{"compound": "copper cobalt tin sulphide (Cu2CoSnS4)", "space_group": "I-42m, no. 121", "method": "MS2", "Co spin moment [Bohr magnetons]": 2.25}
{"compound": "RbBiGeS4", "space_group": "P21/c, no. 14", "method": "r2SCAN+rVV10, corrected for spin-orbit coupling", "ΔHf [eV/atom]": -0.72}